{"formula": "hexagonal BeMn6Nb6Ge5", "sg": "P-62m, hexagonal", "xc": "r2SCAN+rVV10", "highest vibration at Γ, without the longitudinal shift [cm⁻¹]": 607}
{"formula": "hexagonal palladium ditelluride (PdTe2)", "sg": "P63mc, hexagonal", "xc": "DFT (r2SCAN)", "highest vibration at Γ, without the longitudinal shift [cm⁻¹]": 186}
{"formula": "tetragonal VScN2", "sg": "I41/amd, tetragonal", "xc": "DFT (r2SCAN)", "highest vibration at Γ, without the longitudinal shift [cm⁻¹]": 587}